First-principles data

β-Si<sub>3</sub>N<sub>4</sub>(0001) (NH<sub>2</sub>: 6.0 nm⁻², NH: 6.0 nm⁻²), etch step (*N)2(*NH)Si(CF3) + HF(g) → (*N)2SiF(CF3) + *NH2 (HF breaking the Si-N back bond (to *NH)), 1.50 nm² surface cell by HSE06-D3(BJ)//r²SCAN+rVV10 with a ωB97M-V cluster correction (remark: r2SCAN+rVV10 missed its lab check on barriers; a higher saddle may lie on the way) => reaction barrier measured from the adsorbed initial state 1.98 eV, ΔE<sub>TS</sub> vs. isolated reactants 1.35 eV, reverse barrier from an intermediate 0.53 eV
otherwise unpassivated Ge(001)-(2×1) with Si in the topmost layer, reaction Cl* + H* → HCl(g) (recombinative desorption) at neighbouring atoms of two dimers in one row (Si-Cl and Si-H), 2.56 nm² surface cell by RPBE//r²SCAN+rVV10 (remark: r2SCAN+rVV10 missed its lab check on barriers; a state with two lone dangling bonds may have a lower, spin-polarized form; the saddle may be that of another motion) => activation energy barrier (E<sub>a</sub>) 1.95 eV, activation energy of the reverse reaction starting from the adsorbed products 0.01 eV, overall energy barrier including desorption (largest rise from any state to a later one) 1.99 eV
amorphous SiO<sub>2</sub> with 4.1 OH/nm², reaction O-H* + Si2H6 → O-SiH3* + SiH4, 1.45 nm² supercell by HSE06-D3(BJ)//r²SCAN+rVV10 (remark: r2SCAN+rVV10 missed its lab check on barriers; a higher saddle may lie on the way; an unconfirmed saddle; one patch of a glass that a learned potential made; the slab has a lower form) => energy barrier with respect to the adsorbed state 1.91 eV, saddle-point energy relative to the isolated reactants 1.25 eV
clean Mo(110), reaction pyrrole → NC4H4* + H* (by N-H scission), 1.12 nm² supercell by optB88-vdW//r²SCAN+rVV10 (remark: r2SCAN+rVV10 missed its lab check on barriers) => energy barrier with respect to the adsorbed state 0.97 eV, saddle-point energy relative to the isolated reactants -1.15 eV